{"formula": "OsGe2", "sg": "C2/m", "xc": "DFT-HSE06", "calculated least direct gap [eV]": 0.77}
{"formula": "Ca2Ni(CN2)N", "sg": "P4/mbm", "xc": "r²SCAN+rVV10", "volume [Å³ per atom]": 13.5}
{"formula": "1T-zirconium disulphide", "sg": "P3̄m1, no. 164", "xc": "r²SCAN+rVV10", "density [g/cm³]": 3.76, "cohesive energy [eV/atom]": 5.84, "experiment": "density 3.87 g/cm³ (hexagonal), cohesive energy 5.98 eV per atom (heats of formation)"}
{"formula": "CaSnN2", "sg": "R-3m", "xc": "r²SCAN+rVV10, averaged at 300 K", "mean hole mass [mₑ]": 0.78}
{"formula": "tetragonal BaCuTe₂", "sg": "P4/nmm, no. 129", "xc": "DFT (LDA)", "formation energy [eV per atom]": -0.88}
{"formula": "SrPtZn", "sg": "Pnma", "xc": "r²SCAN+rVV10", "calculated band gap [eV]": 0.00}
{"formula": "Sr2CuZn2P3", "sg": "P63/mmc", "xc": "DFT-HSE06", "calculated least direct gap [eV]": 1.07}
{"formula": "cubic TiVRu₂", "sg": "Fm3̄m, no. 225", "xc": "DFT-r2SCAN", "volume [Å³ per atom]": 13.9}